r²SCAN on r²SCAN+rVV10 geometries gives a Si atom (in C2H6Si; bonded to 2 C, and to 2 O of the surface) of the adsorbed product of the step O-H* + O-SiMe2(NMe2)* → (O)2SiMe2* + HNMe2 (earlier: SiMe2(NMe2)2 binds at O-H and loses NMe2 as HNMe2) on hydroxylated α-Al$_2$O$_3$(0001) surface with 15.3 bridging OH groups per nm² (surface coverage 0.73 nm⁻²) (remark: the product may have lower forms) an initial-state Bader charge of Si (no core hole) of 3.00 e, a Q$_{Bader}$ of Si (final state, incl. core-hole charge) of 2.52 e and an adsorbate Bader electron gain in the core-hole state (overstates charge transfer) of 0.42.

r²SCAN predicts that non-crystalline In-Ga-Zn oxide with In, Ga and Zn in a 5:1:3 molar ratio (remark: a learned potential made the glass) has a 3-fold coordinated Zn fraction of 1 %, a 4-fold coordinated Zn fraction of 75 %, a 5-fold coordinated Zn fraction of 24 % and a 6-fold coordinated Zn fraction of 1 %.

rev-vdW-DF2 gives the dissociation of CH$_2$CHCHC* into CHCHCHC* and H* on Si-terminated hexagonal MoSi$_2$(10$\bar{1}$1) (remark: the barrier may be too low, as DFT didn't follow the whole path) a length of the breaking C-H bond in the transition state of 1.74 Å, a modulus of the imaginary harmonic frequency of the transition structure on a rigid slab of 685 cm^-1, a net Bader charge of the adsorbate at the transition state of -2.69 e and an E$_{ZPE}$(TS) − E$_{ZPE}$(IS) of -0.15 eV.

r²SCAN+rVV10 predicts that the band of the scissor of NH2 bonded to Si (3 modes per cell) at the reacting site before the step N-H* + Hf(NEtMe)4 → N-Hf(NEtMe)3* + HNEtMe on (101) facet of SiO$_2$ (α-cristobalite) terminated by NH$_2$ at an areal density of 4.9 nm⁻² (1.6 nm² surface cell) (remark: such values missed their lab check in r2SCAN+rVV10; one of several forms of this termination) has a harmonic vibrational frequency (intensity-weighted average) of 1573 cm^-1 and a harmonic band position after H → D exchange of 1178 cm^-1.

RPBE on rescaled rev-vdW-DF2 geometries gives Ga in place of one Si atom 0.6 Å below the Co/Si-terminated CoSi(100) surface (remark: the same calculation in rev-vdW-DF2 missed its lab check on pure metals; the clean slab may be magnetic) a substitutional incorporation energy (Ga source: gaseous GaH$_3$ minus 3/2 H$_2$, Si sink: crystalline Si) of -0.65 eV.

r²SCAN gives an In atom (neighbours O at 2.11, 2.11, 2.17, 2.19 and 2.34 Å; H at 2.38 Å; nearest metal Ga at 2.84 Å; 2.38 Å from the defect) at interstitial H (charge 0; as H on metal; nearest metals Zn at 1.8 Å, In at 2.4 Å, Zn at 2.6 Å, In at 2.7 Å and Zn at 2.8 Å) in InGaZnO$_4$ (amorphous, low density, 5.24 g/cm³) (remark: a learned potential made the glass; the structure isn't a minimum in HSE06; this form is never the stable one in HSE06) an integrated s spin density within the atom's PAW sphere of -0.001 electrons, a p-electron spin moment of the atom within its PAW sphere of 0.003 electrons and an on-site d spin population (PAW sphere) of 0.006 electrons.

r²SCAN on r²SCAN+rVV10 geometries gives one Kr atom in a-AlN (energetically preferred site in one glass model, centered 1.98 Å from the nearest atom of the unperturbed network, closest approach Kr–N at 2.63 Å) (remark: not checked against measurements; a learned potential made the glass; bonds of the glass change) an incorporation energy relative to the isolated gas species (negative if bound) of 3.61 eV.

LDA gives tetragonal (P42/nmc) Hf0.5Zr0.5O2 with Ba on 3.12% of the cation sites and compensating vacancies on 1.56% of the O sites (clamped to the polar phase's (001) plane at +1% biaxial strain, in its own lowest orientation, one quasi-random Zr16Hf15BaO63 cell) (remark: not checked against measurements; the tetragonal cell is distorted, and is tetragonal only on average) a computed bandgap (counting any defect levels) of 3.92 eV.